crystal; space group; case; theory; E(ε) − E(0) [meV atom⁻¹]; mean in-plane stress (negative in compression) [GPa]
InAl5P3Sb3; P3m1; (0001) biaxial strain, ε = -0.8%; PET-OMat-S (machine-learned potential); 1.192; -0.918